an isolated pair of neutral Be and Tl atoms, lowest electronic state found, relative to the separate atoms | scalar-relativistic LDA (remark: not checked against measurements) | interaction energy (0.45 Å apart) 736.7 eV | interaction energy (0.5 Å apart) 546.4 eV | interaction energy (0.6 Å apart) 319.7 eV
Ir2Y5 in C2/c, r2SCAN structure, axes b < c < a | LAK + Boltzmann transport with a constant relaxation time (remark: the same calculation in r2SCAN missed its lab check on Hall coefficients for a constant mean free path; a component's sign depends on the scattering that is assumed) | ordinary weak-field Hall coefficient at 295 K (negative if electron-like) (averaged over directions) -5.10 ×10⁻¹⁰ m³/C